Simulation summary

Calculations on an unsupported (111) nanosheet comprising 5 cationic layers of m-HfO2 (P21/c) (1×2 surface cell, no adsorbates) with r2SCAN+rVV10 (remark: not checked against measurements) yield a CN_eff (cation layer 1 from the surface, two-face average) of 5.6, a CN_eff (cation layer 2 from the surface, two-face average) of 6.7 and a CN_eff (cation layer 3 from the surface, two-face average) of 6.7. With r2SCAN+rVV10, we obtain for a free-standing (101) film of 8 cation layers cut from polar orthorhombic (Pca21) Hf0.5Zr0.5O2 (polar axis c, Hf and Zr in alternate planes, with 2 H2O taken up on each face and 1 × (H⁺ taken off on the positive face and H⁺ added on the negative face) per 37 Å² cell) (remark: not checked against measurements) a layer-resolved ECoN, cation layer 1 from the positive (P+) polar surface of 5.3, a layer-resolved ECoN, cation layer 2 from the positive (P+) polar surface of 6.6, a layer-resolved ECoN, cation layer 3 from the positive (P+) polar surface of 6.8, a layer-resolved ECoN, cation layer 4 from the positive (P+) polar surface of 6.8, a layer-resolved ECoN, cation layer 5 from the positive (P+) polar surface of 6.8 and a layer-resolved ECoN, cation layer 6 from the positive (P+) polar surface of 6.8. With r2SCAN+rVV10, we obtain for a free-standing (101) slab of polar orthorhombic (Pca21) ZrO2 with 5 cation layers (polar axis: c, adsorbates: none, face labels: as-cut polarization) (remark: not checked against measurements; the film left that phase as it relaxed, and what it became depends on the search) a layer-resolved ECoN, cation layer 1 from the positive (P+) polar surface of 5.1, a layer-resolved ECoN, cation layer 2 from the positive (P+) polar surface of 5.9, a layer-resolved ECoN, cation layer 3 from the positive (P+) polar surface of 5.8, a layer-resolved ECoN, cation layer 4 from the positive (P+) polar surface of 5.9 and a layer-resolved ECoN, cation layer 5 from the positive (P+) polar surface of 5.1.